DFT results

HSE06 on r²SCAN+rVV10 geometries gives polar orthorhombic (Pca21) Hf0.5Zr0.5O2 with La on 6.25% of the cation sites and W on 3.12% of the cation sites (stress-free, one quasi-random Zr15Hf14La2WO64 cell, uniform polarization reversal with oxygen crossing the cation planes, through Pbcm) a calculated band gap (at the transition state) of 3.87 eV.
HSE06 on r²SCAN+rVV10 geometries predicts that Hf0.5Zr0.5O2:Be (Pca2₁, 3.12% cation-site substitution, 1.56% of O sites vacant for charge balance) (film orientation (001), +2% biaxial strain, single quasi-random Zr16Hf15BeO63 supercell, lowest unconstrained path located for switching 32 formula units) has a calculated band gap (at the transition state) of 5.48 eV.
HSE06 on r²SCAN+rVV10 geometries gives NaCl-type ZnO with Ga on 12.5% of cation sites, compensated by 6.25% cation-site vacancies (fully relaxed Zn39Ga6O48 supercell, one special quasi-random structure) (remark: this method missed its lab check) a calculated band gap (counting any defect levels) of 2.87 eV.
DD-PBE0 on r²SCAN+rVV10 geometries gives B1 MgO with 2 substitutional Cd on the Mg sublattice per 16-formula-unit supercell (one quasi-random cell, stress-free, space group Fmmm) (remark: not checked against measurements) a calculated band gap of 6.26 eV.
r²SCAN+rVV10 gives wurtzite ZnO with Co on 4.17% of the cation sites (stress-free, one quasi-random Zn46Co2O48 cell) (remark: the same calculation in HSE06 missed its lab check; a structure has almost no gap, so the k-mesh may be too coarse) a calculated band gap (counting any defect levels) of 0.09 eV.
HSE06 on r²SCAN+rVV10 geometries predicts that Ga-doped antipolar orthorhombic Pbca ZrO2 with 6.25% Ga on the cation sites and 1.56% charge-compensating O vacancies on the O sites (Zr30Ga2O63 SQS supercell, one configuration, matched to the polar phase's (111) plane at -3% biaxial strain, own lowest-energy orientation) (remark: not checked against measurements) has a calculated band gap (counting any defect levels) of 4.94 eV.
PBEsol gives non-polar orthorhombic (Pbcn) HfO2 with Be on 3.12% of the cation sites and compensating vacancies on 1.56% of the O sites (clamped to the polar phase's (001) plane at 0% biaxial strain, in its own lowest orientation, one quasi-random Hf31BeO63 cell) (remark: not checked against measurements) a calculated band gap (counting any defect levels) of 4.24 eV.
HSE06 on r²SCAN+rVV10 geometries predicts that anatase TiO2 co-doped with 1 Bi and 1 Ta on Ti sites per 16 formula units (most stable configuration found, fully relaxed cell, P1 symmetry) (remark: not checked against measurements) has a calculated band gap of 2.33 eV.
PBEsol predicts that polar orthorhombic (Pca21) ZrO2 with Gd on 12.5% of the cation sites and compensating vacancies on 3.12% of the O sites (clamped to the polar phase's (111) plane at 0% biaxial strain, in its own lowest orientation, one quasi-random Zr28Gd4O62 cell) (remark: not checked against measurements; 4f levels left out) has a calculated band gap (counting any defect levels) of 3.49 eV.
HSE06 on r²SCAN+rVV10 geometries gives Ti-alloyed polar Pca2₁ Hf0.5Zr0.5O2 with Ti on 12.5% of cation sites (Hf14Zr14Ti4O64 SQS supercell, one configuration, matched to the polar phase's (111) plane at +2% biaxial strain, own lowest-energy orientation) (remark: not checked against measurements) a calculated band gap (counting any defect levels) of 4.65 eV.
DD-PBE0 on r²SCAN+rVV10 geometries predicts that anatase TiO2 co-doped with 1 Ga and 1 Sb on Ti sites per 16 formula units (configuration: lowest-energy found, stress: none, space group: Pm) (remark: not checked against measurements) has a calculated band gap of 3.72 eV.
HSE06 on r²SCAN+rVV10 geometries predicts that monoclinic (P21/c) HfO2 with Se on 3.12% of the anion sites (no applied stress or strain, modeled with a Hf32O62Se2 cell) (remark: not checked against measurements) has a calculated band gap (counting any defect levels) of 4.12 eV.